First-principles data

With r2SCAN meta-GGA, we obtain for the (100) surface of Hf4N (Pm-3m) a surface energy per unit area of 1.8 J/m^2.

Calculations on monoclinic magnesium indium sulfide (No. 12) with r²SCAN+rVV10 yield a net magnetization of 0.0 μ_B/atom.

With r2SCAN meta-GGA, we obtain for HoRhZn (Pnma) an E_f of -0.8 eV atom⁻¹.

Calculations on orthorhombic Fe2WO6 (No. 60) with r²SCAN+U+rVV10 yield a D_calc of 6.88 g/cm3 and an energy relative to competing phases of 0 meV atom⁻¹.

With r2SCAN meta-GGA, we obtain for a neutral missing tellurium atom (v_Te) in tetragonal Sc5GeTe4 (No. 87) (tellurium-rich environment) a defect formation enthalpy ΔHf of 3.8 eV.

With r2SCAN meta-GGA, we obtain for the (011) surface plane of orthorhombic MgNiIn (No. 70) (NM calculation) a surface energy per unit area of 1.1 J/m^2.

Calculations on trigonal Ti2NbO6 (No. 162) with r2SCAN meta-GGA yield an E_f of -3.1 eV atom⁻¹.

With r2SCAN meta-GGA, we obtain for orthorhombic Ba6Mg7F26 (No. 71) a D_calc of 4.64 g/cm3, an energy relative to competing phases of 1 meV atom⁻¹ and a cohesive energy per atom of 5.21 eV atom⁻¹.

Calculations on the (010) surface of LaGaTe2 (Cmcm) with r²SCAN+rVV10 yield a surface energy per unit area of 0.5 J/m^2.

With r2SCAN meta-GGA, we obtain for CuCr2Se4 (Fd-3m) a net magnetization of 0.8 μ_B/atom. As measured, CuCr2Se4 (Fd-3m) has a saturation moment per atom of 0.706 μB (spinel, 4 K).

With r²SCAN+rVV10, against HSE06's band edges, we obtain for a cobalt substitutional on tin (Co_Sn) in 4H-tin disulfide (No. 186) a donor energy level below the bottom of the conduction band of 1.24 eV, an acceptor ionization energy of 0.91 eV, a depth ΔE of the deepest defect level from the closer of Ec and Ev of 0.91 eV, a photon energy ħω_max at the maximum of the defect emission band of 0.00 eV and a classical capture barrier of 0.00 eV.

Calculations on the (110) surface plane of cubic barium (No. 229) with r²SCAN+rVV10 yield a surface energy per unit area of 0.4 J/m^2.

Calculations on rhombohedral MgB9N (No. 166) with r2SCAN meta-GGA yield a net magnetization of 0.0 μ_B/atom.

Calculations on monoclinic HgAu2SnSeS3 (No. 8) with HSE06 hybrid DFT yield a p-type Fermi surface complexity factor calculated with the HSE06 hybrid functional of 2.2, a mh* in the lightest direction (HSE06) of 0.28 m0, a maximum effective mass of holes over all directions with the HSE06 hybrid functional of 6.10 m0, a min[E_VB1(k) − E_VB2(k)] for the top two valence bands near the VBM (HSE06) of 1.13 eV, an assured Nv*K* for holes (HSE06) of 2.2 and an assured valence-band density of states effective mass at the HSE06 level of 1.12 m0.

With r2SCAN meta-GGA, we obtain for orthorhombic La3InO6 (No. 36) a shear modulus μ of 45 GPa and a Young modulus of 121 GPa.

Calculations on rhombohedral HoSbTe3 (No. 160) with HSE06 hybrid DFT (remark: 4f levels left out) yield a computed lowest direct bandgap of 1.15 eV.

Calculations on a single iron impurity atom in cubic Ta24W7Fe (No. 225) with r2SCAN meta-GGA (remark: with the Fe on Ta) yield a solution energy E_sol of the solute of 0.24 eV, a dissolution energy per dopant atom at saturation of 0.42 eV and a dopant relaxation volume of -6.6 Å³.

With r²SCAN+rVV10, we obtain for the (311) surface plane of face-centered cubic aluminum a surface energy per unit area of 1.3 J/m^2. Experimentally, Al (Fm-3m) has a mean surface energy of 1.08 J/m² (solid at melting point).

Calculations on the (40-1) surface plane of monoclinic Ti3Ta2C4 (No. 12) with r2SCAN meta-GGA yield a surface energy per unit area of 2.2 J/m^2.

Calculations on orthorhombic RbAgCO3 (No. 73) with r2SCAN meta-GGA yield a D_calc of 4.47 g/cm3, an energy relative to competing phases of -40 meV atom⁻¹ and a cohesive energy per atom of 4.68 eV atom⁻¹.

With r2SCAN meta-GGA, we obtain for lautite (CuAsS) (No. 62) a D_calc of 4.91 g/cm3, an energy relative to competing phases of -13 meV atom⁻¹, a cohesive energy per atom of 3.47 eV atom⁻¹ and a density of states at the Fermi energy of 0.02 per eV per atom. Experiment gives CuAsS (lautite, Pna21) a density of 4.878 g/cm³ (from X-ray cell).

Calculations on tetragonal In2SiS (No. 122) with HSE06 hybrid DFT yield a computed lowest direct bandgap of 1.23 eV, a bandgap calculated with spin–orbit coupling (SOC) of 1.22 eV, a D_calc of 4.43 g/cm3 and an energy relative to competing phases of 103 meV atom⁻¹.

With r2SCAN meta-GGA, we obtain for the (111) surface plane of cubic Sc3GaO6 (No. 206) (on: cation) an energy change upon CO adsorption on a metal or metalloid ion of -0.39 eV, an energy change upon H2O adsorption on a metal or metalloid ion of -0.98 eV and a CO adsorption energy minus H2O adsorption energy on a metal/metalloid cation of 0.60 eV.

With the study of adsorption in HSE06 (starting from r²SCAN's structures), we obtain for the (102) surface of ZnSiAsP (I212121) (slab: large) an oxygen adsorption energy calculated with the HSE06 hybrid functional of 0.20 eV, a sulfur adsorption energy calculated with the HSE06 hybrid functional of -0.33 eV and an E_ads(O) − E_ads(S) (HSE06) of 0.529 eV.